First-principles data

interstitial oxygen in low-density amorphous InGaZnO<sub>4</sub> (4.75 g/cm³), at a site where it rests at charge 0 as a peroxide ion, with O bonded to Ga at 1.89 Å, In at 2.15 Å, and O bonded to Zn at 2.05 Å, In at 2.22 Å, Fermi level at the conduction band minimum, against ½O2
functional: HSE06 hybrid DFT
remark: a learned potential made the glass; not checked against measurements, and a related check on crystals missed; one site in one model; includes a lasting rearrangement of the glass
formation energy in charge state 0: 1.04 eV
formation energy in charge state -2: -1.47 eV